Calculated properties

Crystal & Symmetry & Case & Functional & Remark & Result \\
\hline
4H-silicon carbide & P6₃mc, no. 186 & P at the C position next to a Si vacancy, on a hexagonal Si lattice site and a quasi-cubic C lattice site, total spin moment 1 μB in the 0 charge state and 0 μB in the -1 charge state & HSE06 & the same atoms are lower as another defect; the spin is unsure; it has rearranged away from the named sites; one charge would lose its carrier to a band & (0/-) level relative to the valence band maximum 3.21 eV; (0/-) level's depth below the conduction band minimum -0.06 eV \\
cubic indium oxide & - & W at the In position, 24d Wyckoff site with 6 oxygen neighbors, average site–O distance 2.19 Å & HSE06 & a lower state may be missing; spin-orbit coupling matters here, and is left out; less sure for a partly filled d or f shell; the host's gap may be too narrow & (3+/2+) level relative to the valence band maximum 2.41 eV; (3+/2+) level's depth below the conduction band minimum 0.19 eV \\
tungstenite (tungsten disulfide) & P6₃/mmc, no. 194 & Al at the W position & r²SCAN+rVV10 with HSE06 band edges & a lower state may be missing; the carriers may be the host's own; this method missed its lab check & (0/-) level relative to the valence band maximum 0.37 eV; (0/-) level's depth below the conduction band minimum 1.21 eV; (-/2-) level relative to the valence band maximum 0.97 eV; (-/2-) level's depth below the conduction band minimum 0.61 eV \\
monoclinic zirconia & - & Te at the O position, O sublattice position coordinated by 4 Zr atoms, mean separation 2.21 Å, total spin magnetization 0 μB (charge state +4), 1 μB (charge state +3) & r2SCAN & it has rearranged away from the named sites; one charge is never the lowest (negative U); this method missed its lab check & (4+/3+) level relative to the valence band maximum 2.23 eV; (4+/3+) level's depth below the conduction band minimum 1.93 eV \\
HfO2 & P42/nmc & C on O's site & HSE06 & an unsure finite-size correction; the host's gap may be too narrow & (6+/2-) level relative to the valence band maximum 3.43 eV; (6+/2-) level's depth below the conduction band minimum 2.88 eV \\
C40 molybdenum disilicide & - & interstitial Ti atom & HSE06 & an unsure finite-size correction; a lower state may be missing; less sure for a partly filled d or f shell; a charge may not be stable; this method missed its lab check & (2+/0) level relative to the valence band maximum 0.11 eV; (2+/0) level's depth below the conduction band minimum 0.42 eV \\
substrate-free 1L 2H-MoS₂ with one Pt adatom & - & - & HSE06 & such values missed their lab check & (0/-) level relative to the valence band maximum 2.57 eV; (0/-) level's depth below the conduction band minimum -0.34 eV; (0/-1) charge transition level relative to the vacuum level -3.81 eV \\
P on Te's site in free-standing monolayer GaTe & - & - & rev-vdW-DF2 & such values missed their lab check & (+/0) level relative to the valence band maximum -0.13 eV; (+/0) level's depth below the conduction band minimum 1.58 eV; (+1/0) charge transition level relative to the vacuum level -5.62 eV; (0/-) level relative to the valence band maximum 0.63 eV; (0/-) level's depth below the conduction band minimum 0.82 eV; (0/-1) charge transition level relative to the vacuum level -4.87 eV \\
O_B next to an adsorbed H atom in freestanding single-layer h-BN & - & - & rev-vdW-DF2 & the same atoms are lower as another defect; such values missed their lab check & (+/0) level relative to the valence band maximum -0.55 eV; (+1/0) charge transition level relative to the vacuum level -6.52 eV; (0/-) level relative to the valence band maximum 3.28 eV; (0/-1) charge transition level relative to the vacuum level -2.69 eV \\
freestanding buckled arsenene monolayer with one adsorbed Ti atom & - & - & rev-vdW-DF2 & such values missed their lab check & (0/-) level relative to the valence band maximum 1.56 eV; (0/-) level's depth below the conduction band minimum 0.00 eV; (0/-1) charge transition level relative to the vacuum level -3.93 eV \\
GaAl7N8 & Cm & Si on Al's site, an ordered alloy, on the 4b site with 4 N neighbours at a mean 1.89 Å & HSE06 + a hydrogenic model with r²SCAN's band mass & the host's gap may be too narrow; this method missed its lab check & (+/0) level relative to the valence band maximum 5.17 eV; (+/0) level's depth below the conduction band minimum 0.06 eV \\
monoclinic gallium oxide & - & interstitial H atom & HSE06 + a hydrogenic model with r²SCAN's band mass & a lower state may be missing; the host's gap may be too narrow & (+/0) level relative to the valence band maximum 4.19 eV; (+/0) level's depth below the conduction band minimum 0.03 eV \\
wurtzite AlN & P63mc & interstitial Ni & DD-RSH-CAM & a lower state may be missing; less sure for a partly filled d or f shell; this method missed its lab check & (2+/+) level relative to the valence band maximum 3.25 eV; (2+/+) level's depth below the conduction band minimum 3.14 eV; (+/0) level relative to the valence band maximum 4.96 eV; (+/0) level's depth below the conduction band minimum 1.44 eV \\
V_W vacancy in freestanding 1L-WSe₂ (2H phase) at biaxial strain ε = +2% (tensile) & - & - & rev-vdW-DF2 & such values missed their lab check & (+/0) level relative to the valence band maximum -0.10 eV; (+/0) level's depth below the conduction band minimum 1.47 eV; (+1/0) charge transition level relative to the vacuum level -5.51 eV; (0/-) level relative to the valence band maximum 0.91 eV; (0/-) level's depth below the conduction band minimum 0.46 eV; (0/-1) charge transition level relative to the vacuum level -4.50 eV \\
β-silicon nitride & P6₃/m, no. 176 & Pb at the Si position & DD-RSH-CAM & spin-orbit coupling matters here, and is left out & (0/2-) level relative to the valence band maximum 4.06 eV; (0/2-) level's depth below the conduction band minimum 2.83 eV \\
HZO & P1̄, no. 2 & Cr at the Hf position, chemically ordered alloy & HSE06 & less sure for a partly filled d or f shell; the host's gap may be too narrow; this method missed its lab check & (-/2-) level relative to the valence band maximum 4.47 eV; (-/2-) level's depth below the conduction band minimum 0.98 eV \\
wurtzite GaN & P63mc & vacancy of Ga next to interstitial H, net spin 1 μB at charge +1 and 2 μB at charge 0 & DD-r²SCAN & the spin is unsure; may be a broken-symmetry spin state & (+/0) level relative to the valence band maximum 0.99 eV; (+/0) level's depth below the conduction band minimum 2.70 eV \\
Se atom at an interstitial site inside a suspended 2H-MoSe₂ monolayer & - & - & HSE06 & the same atoms are lower as another defect; such values missed their lab check & (0/-) level relative to the valence band maximum 1.72 eV; (0/-) level's depth below the conduction band minimum 0.25 eV; (0/-1) charge transition level relative to the vacuum level -4.00 eV \\
diamond-cubic Ge & Fd-3m & interstitial Ta & r²SCAN with HSE06 band edges & an unsure finite-size correction; a lower state may be missing; spin-orbit coupling matters here, and is left out; less sure for a partly filled d or f shell; a charge may not be stable; this method missed its lab check & (2+/+) level relative to the valence band maximum 0.16 eV; (2+/+) level's depth below the conduction band minimum 0.59 eV \\
diamond cubic silicon & - & interstitial Zn atom, total magnetic moment 1 μB for q = +1 and 0 μB for q = 0 & r2SCAN & this method missed its lab check & (+/0) level relative to the valence band maximum 0.39 eV; (+/0) level's depth below the conduction band minimum 0.38 eV \\
Ge₄Se₃S & P1̄, no. 2 & interstitial C atom, chemically ordered alloy & r²SCAN+rVV10 with HSE06 band edges & a lower state may be missing; a charge may not be stable & (-/2-) level relative to the valence band maximum 0.54 eV; (-/2-) level's depth below the conduction band minimum 0.92 eV \\
substitutional defect Nb_W in an unsupported WSi₂N₄ sheet one monolayer thick & - & - & dielectric-dependent range-separated hybrid r²SCAN & such values missed their lab check & (0/-) level relative to the valence band maximum 0.89 eV; (0/-) level's depth below the conduction band minimum 2.37 eV; (0/-1) charge transition level relative to the vacuum level -4.90 eV \\
ferroelectric lithium niobate & - & Mo at the Nb position & HSE06 & less sure for a partly filled d or f shell; a charge may not be stable; the host's gap is unsure & (+/0) level relative to the valence band maximum 3.56 eV; (+/0) level's depth below the conduction band minimum 1.67 eV; (0/-) level relative to the valence band maximum 3.80 eV; (0/-) level's depth below the conduction band minimum 1.43 eV; (-/2-) level relative to the valence band maximum 4.00 eV; (-/2-) level's depth below the conduction band minimum 1.23 eV \\
C-type yttrium oxide & - & Cu at the Y position, substitutional site 8a, coordination number 6 with O ligands, mean bond length at the site 2.28 Å & G₀W₀@r²SCAN + r²SCAN relaxation energies & less sure for a partly filled d or f shell; the carriers may be the host's own; a charge may not be stable; the host's gap may be too narrow; a doubtful quasiparticle; not converged with the cell's size; not checked against measurements & (2+/+) level relative to the valence band maximum 0.59 eV \\
α-tin monoxide & P4/nmm, no. 129 & P at the Sn position & DD-RSH-CAM + a hydrogenic model with r²SCAN's band mass & an unsure finite-size correction; the host's gap may be too wide; this method missed its lab check & (+/0) level relative to the valence band maximum 0.49 eV; (+/0) level's depth below the conduction band minimum 0.01 eV \\
zinc-blende aluminum antimonide & - & F at the Sb position & HSE06 & spin-orbit coupling matters here, and is left out & (2+/0) level relative to the valence band maximum 0.40 eV; (2+/0) level's depth below the conduction band minimum 1.35 eV; (0/2-) level relative to the valence band maximum 1.07 eV; (0/2-) level's depth below the conduction band minimum 0.68 eV \\
wurtzite beryllium oxide & P6₃mc, no. 186 & interstitial Co atom & DD-RSH-CAM & a lower state may be missing; less sure for a partly filled d or f shell; the host's gap may be too wide; this method missed its lab check & (+/0) level relative to the valence band maximum 9.23 eV; (+/0) level's depth below the conduction band minimum 2.45 eV; (2-/3-) level relative to the valence band maximum 10.54 eV; (2-/3-) level's depth below the conduction band minimum 1.13 eV \\
1T-HfS2 & P-3m1 & W on Hf's site & r²SCAN+rVV10 with HSE06 band edges & spin-orbit coupling matters here, and is left out; less sure for a partly filled d or f shell & (2+/+) level relative to the valence band maximum 0.56 eV; (2+/+) level's depth below the conduction band minimum 1.30 eV; (+/0) level relative to the valence band maximum 0.80 eV; (+/0) level's depth below the conduction band minimum 1.06 eV; (0/-) level relative to the valence band maximum 1.11 eV; (0/-) level's depth below the conduction band minimum 0.74 eV \\
low quartz (silica) & - & S at the O position & r²SCAN with HSE06 band edges & a charge may not be stable; the carriers may be the host's own; the host's gap may be too narrow; the carriers probably lie mostly on the host's atoms & (0/2-) level relative to the valence band maximum 7.68 eV; (0/2-) level's depth below the conduction band minimum 0.12 eV \\
Cl on S's site in free-standing monolayer SnS (puckered) & - & - & r²SCAN+rVV10 & an unsure charge correction; such values missed their lab check & (-/2-) level relative to the valence band maximum 2.37 eV; (-/2-) level's depth below the conduction band minimum -0.50 eV; (-1/-2) charge transition level relative to the vacuum level -2.58 eV \\
α-quartz germanium dioxide & P3₁21, no. 152 & interstitial Mo atom & DD-RSH-CAM & a lower state may be missing; less sure for a partly filled d or f shell; an unsure finite-size correction; the carriers may be the host's own; a charge may not be stable; the host's gap may be too wide; this method missed its lab check & (6+/5+) level relative to the valence band maximum 1.47 eV; (6+/5+) level's depth below the conduction band minimum 7.20 eV \\
IGZO & P2/m, no. 10 & indium–oxygen divacancy, in the cation-ordered cell, at the In site with 6 O nearest neighbours (average bond 2.19 Å) and the O site with 3 In and 1 Zn nearest neighbours (average bond 2.12 Å), spin moment 1 μB for charge 0 and 0 μB for charge -1 & HISS & this method missed its lab check & (0/-) level relative to the valence band maximum 1.70 eV; (0/-) level's depth below the conduction band minimum 2.35 eV \\